{"formula": "NaNbO₂S", "sg": "P4/mmm", "case": "at 10 GPa", "xc": "GGA-PBEsol", "change in volume [%]": -6.116}
{"formula": "ordered MgS₀.₅Te₀.₅", "sg": "P3m1", "xc": "GGA-PBEsol", "lattice constant a [Å]": 4.293, "lattice constant c [Å]": 13.80, "density [g/cm³]": 3.141, "mean distance to the nearest neighbour [Å]": 2.553, "shortest distance from Te to its first shell of neighbours [Å]": 2.711, "longest distance from Te to its first shell of neighbours [Å]": 2.806}
{"formula": "Cr₃P", "sg": "I4̄2m", "xc": "PW91", "calculated band gap [eV]": 0.00}
{"formula": "Hf₂PdH₂", "sg": "I4/mmm", "case": "+1.5% biaxial strain in the (001) plane", "xc": "GGA-PBE", "lattice constant a [Å]": 3.254, "lattice constant c [Å]": 12.02, "density [g/cm³]": 12.15, "mean distance to the nearest neighbour [Å]": 2.238, "shortest distance from Hf to its first shell of neighbours [Å]": 2.082, "longest distance from Hf to its first shell of neighbours [Å]": 2.082}
{"formula": "Pr2NiTiO6", "sg": "Fm-3m", "case": "at 12 GPa", "xc": "RPBE+U", "density of states at the Fermi level [states/eV per atom]": 1.886, "spin polarisation near the Fermi level [%]": 100, "largest spin moment on one atom [μB]": 2.069}
{"formula": "Sr₂RuO₂S₂", "sg": "I4/mmm", "case": "+0.75% biaxial strain in the (110) plane", "xc": "GGA-PBEsol", "density of states within about 0.2 eV of the Fermi level [states/eV per atom]": 0.533, "spin polarisation near the Fermi level [%]": -29.38, "largest spin moment on one atom [μB]": 1.157, "energy relative to the unstrained cell [meV/atom]": 0.998, "mean in-plane stress, positive in tension [GPa]": 1.418}
{"formula": "Ba₃ICl₅", "case": "free-standing 2D crystal, on the lattice of Pb3ICl5", "xc": "RPBE", "calculated smallest direct gap [eV]": 4.806}
{"formula": "InBBi2", "sg": "R3m", "case": "on the lattice of InBSb2", "xc": "r2SCAN meta-GGA", "density of states within about 0.2 eV of the Fermi level [states/eV per atom]": 0.206, "mean Fermi velocity [10⁵ m/s]": 5.156}
{"formula": "magnesium metastannate", "sg": "R32", "case": "+2.4% uniaxial strain along [11-20], other dimensions held", "xc": "GGA-PBEsol", "mean distance to the nearest neighbour [Å]": 2.058, "shortest distance from O to its first shell of neighbours [Å]": 2.054, "longest distance from O to its first shell of neighbours [Å]": 2.245}
{"formula": "InN", "sg": "F-43m", "case": "-2% uniaxial strain along [111]", "xc": "DFT-LDA", "lowest optical phonon at the zone centre (negative if imaginary) [cm⁻¹]": 475.4}
{"formula": "SrCaAsI", "sg": "Pmm2", "case": "+1% biaxial strain in the (001) plane", "xc": "r2SCAN meta-GGA", "calculated band gap [eV]": 1.02}
{"formula": "Tl₂TaNbO₆", "sg": "P4/mmm", "xc": "GGA-PBEsol", "elastic constant C44 [GPa]": 86.87}
{"formula": "Ho₃Co₁₁B₄", "sg": "P6/mmm", "xc": "GGA-PBE", "energy of formation [eV per atom]": -0.38}
{"formula": "LaYP₂", "sg": "P4/mmm", "xc": "vdW-DF-cx", "density of states within about 0.2 eV of the Fermi level [states/eV per atom]": 0.091}
{"formula": "triiron phosphide", "sg": "I4̄", "case": "+1% uniaxial strain along [001]", "xc": "PET-OMat-S (machine-learned potential)", "volume [Å³ per atom]": 11.2}
{"formula": "K2TaSbO6", "sg": "Fm-3m", "xc": "GGA-PBEsol", "remark": "doubtful", "hole mass (harmonic mean over directions) [m_e]": 1.328}